RPBE on rescaled r2SCAN geometries predicts that an excess hydrogen atom in a-Ta$_2$N (individual cell, highest-lying saddle on the easiest path for long-range transport, Ta at 1.80, 1.89, 1.94 Å, zero-point vibrational energy omitted) (remark: not checked against measurements; for H in metallic glasses such barriers are mostly above the measured ones; a learned potential made the glass) has a permeability activation energy E$_Φ$ per atom referenced to H$_2$(g) of 0.31 eV and an activation energy for diffusion Q$_d$ of 0.75 eV.